DFT results

- GeN [Pnnm]: r2SCAN calculated electronic band gap 1.27 eV